Computed values

diamond cubic Si [Fd-3m], Rh on Si's site by DFT (r2SCAN) -> distance from the Rh atom to its nearest neighbour, Si (charge -1) 2.27 Å, displacement of the Rh atom from the lattice site (charge -1) 0.29 Å
NH2 adsorbed on θ-TaN(0001), with a full layer of NH in the places of the next N, coverage 1.12 per nm², intact by r2SCAN+rVV10 (remark: not checked against measurements; the program warned about an electronic state; an idealized termination; at best metastable, as a reacted form is lower in r2SCAN+rVV10; a bond of the surface opens) -> adsorption energy (negative if bound) -1.03 eV
*TaI₅ → *TaI₄ + *I on Al₃Ta(110) (Al-terminated) by harmonic transition-state theory on rev-vdW-DF2 (remark: this method missed its lab check on barriers) -> log10 of the forward rate constant in s⁻¹ (200 °C) 11.3, log10 of the forward rate constant in s⁻¹ (300 °C) 11.5, log10 of the forward rate constant in s⁻¹ (400 °C) 11.7, log10 of the backward rate constant in s⁻¹ (300 °C, per site at unit coverages) -0.8, log10 of the reaction probability per collision from the gas (300 °C) 0.0
tetragonal CuAl₂ [I4/mcm], vacancy-assisted magnesium migration, substitutional on the Al site, paired with V_Al by optB86b-vdW on r2SCAN geometries (remark: not checked against measurements) -> solute-vacancy binding energy (positive if they attract) 0.52 eV